α-BaHfP<sub>2</sub>O<sub>8</sub>, under uniaxial strain of -0.75% in the [001] direction
functional: DD-PBE0+SOC
calculated band gap: 8.66 eV

ordered Cd<sub>0.75</sub>Zn<sub>0.25</sub>Te in Cm, No. 8
functional: HSE06
calculated band gap: 1.59 eV

Ba<sub>2</sub>LaTaO<sub>6</sub> in I4/m, No. 87
functional: DD-r2SCANH
calculated band gap: 6.05 eV

Al2ZnSnN4 in Pm
functional: HSE06
calculated band gap: 2.10 eV